Simulation summary

1. wurtzite AlN doped with Mg on 12.5% of cation sites and charge-compensated by vacancies on 4.17% of the N sites, zero stress, one Al₄₂Mg₆N₄₆ special quasirandom structure (SQS): r2SCAN+rVV10 (remark: this method missed its lab check) k_t² 10.3 %
2. H-terminated Si(110) (one H per surface Si atom), etch step (*Si)(*SiH)2SiH + HCl(g) → (*Si)(*SiH)SiHCl + *SiH2 (HCl breaking the Si-Si chain bond), in-plane cell area of 1.25 nm²: r2SCAN+rVV10 (remark: its k-points omit Γ, so the gap may be too wide) vacuum-aligned HOMO level of the starting slab -5.31 eV, slab conduction band minimum (CBM) including surface states, relative to vacuum, before reaction -3.23 eV
3. α-cristobalite SiO₂(101) with single silanols (one OH per surface Si) at 4.9 per nm², reaction O-SiMe3* + AlMe2(OiPr) → O-AlMe(OiPr)* + SiMe4 (inhibitor's displacement; following O-H* + SiMe3(NMe2) → O-SiMe3* + HNMe2; the grafted Si is bonded to one O of the surface), surface supercell of 1.63 nm²: r2SCAN+rVV10 Bader net atomic charge on the reacting O atom, transition state -1.68 e, Bader net atomic charge on the reacting Si atom, transition state 2.80 e, Bader net atomic charge on the reacting Al atom, transition state 2.48 e, Bader net atomic charge on the reacting C atom, transition state -0.73 e
4. wurtzite-type AlN with gallium substituted on 16.7% and gadolinium on 16.7% of the cation sites, no applied stress, one SQS realization with cell contents Al₃₂Ga₈Gd₈N₄₈, uniformly poled (one domain): r2SCAN+rVV10 clamped-ion piezoelectric stress constant e33 -0.60 C m⁻², relaxed-ion minus clamped-ion piezoelectric constant e33 2.09 C m⁻², clamped-ion elastic modulus C33 407 GPa